Simulation summary

| formula | system | functional | remark | result |
|---|---|---|---|---|
| reaction Rh(acac)(cod)* → Rh(acac)* + cod* on Rh(211) precovered with 7.9 NH per nm² | 1.78 nm² cell, acac: acetylacetonate, cod: 1,5-cyclooctadiene | harmonic transition-state theory on rev-vdW-DF2 | this method missed its lab check on clean surfaces' barriers; the surface itself rearranges; the path may rise further; only an estimate, as no saddle converged; may be too fast, as any rise to the separated fragments isn't counted | log10(k_f/s⁻¹) at 200 °C -5.6; log10(k_f/s⁻¹) at 300 °C -2.5; log10(k_f/s⁻¹) at 400 °C -0.3; log10 of the reactive uptake coefficient at 300 °C, excluding site blocking by the layer -9.5 |
| SiH(CH₃)₃* → SiH(CH₃)₂* + CH₃* on Ir(111) precovered with 7.8 Si atoms/nm² | 1.03 nm² of surface per periodic cell | harmonic transition-state theory on RPBE//rev-vdW-DF2 | may be too fast, as any rise to the separated fragments isn't counted; the reactant is unbound in this method, so this means little | log10(k_f/s⁻¹) at 200 °C -2.9; log10(k_f/s⁻¹) at 300 °C -0.3; log10(k_f/s⁻¹) at 400 °C 1.5 |